r²SCAN with HSE06 band edges gives crystalline CuIr on amorphous HfO2 with 4.5 O/nm² between them (remark: a learned potential made the glass; doubtful) a p-type barrier height of 2.349 eV.
r²SCAN with hybrid band edges predicts that an amorphous Zr0.7La0.3O1.13N0.48 gate dielectric on 4H-SiC (remark: a learned potential made the glass) has a hole injection barrier of 1.132 eV.
r²SCAN with HSE06 band edges predicts that the HfSi/Si (100) metal-semiconductor junction, with Y segregated at the interface (remark: this method failed its lab check) has an n-type barrier height of 0.37 eV and a p-type barrier height of 0.75 eV.
r²SCAN+rVV10 gives cubic ZnS (110)/CuGaS2 (110) (remark: this method missed its lab check) a CBO (ZnS relative to CuGaS2) of 0.29 eV.